PBEsol gives the Nb-Co-Ga compound NbCo₄Ga₃ (I4/mmm) a net moment of 0.28 μB per atom.

PBEsol gives MgAg2GeTe4 (P1) an energy relative to the I-42m order of 0.993 meV/atom.

PBEsol gives the thallium ytterbium fluoride TlYbF₃ (Pm3̄m) (remark: without LO-TO splitting) a top optical phonon of 402 cm⁻¹.

PBEsol predicts that the yttrium scandium indium nitride Y₆ScInN₈ (C2/m) (-1% biaxial strain in the (001) plane) has a calculated band gap of 0.39 eV.

r2SCAN+D3(BJ) predicts that ScInSeTe₂ (R3̄m) (R-3m order with 0% unlike pairs) has a density of states within about 0.4 eV of the Fermi level of 0.176 states/eV per atom.

r2SCAN gives Sr₂Cu₂SiGe₅ (Amm2) a density of 5.880 g/cm³, a mean distance to the nearest neighbour of 2.618 Å, a lattice constant a of 6.249 Å, a lattice constant b of 6.294 Å, a lattice constant c of 9.960 Å and a mean distance from the Cu site to its 5 nearest neighbours of 2.483 Å.

GLLB-SC predicts that the beryllium lead nitride BePbN₂ (I4̄2d) has a hole mass (harmonic mean over directions) of 0.266 m_e.

PET-OMat-S (machine-learned potential) predicts that the uranium gold phosphide UAuP₂ (I4/mmm) (remark: without LO-TO splitting) has a top optical phonon of 325 cm⁻¹.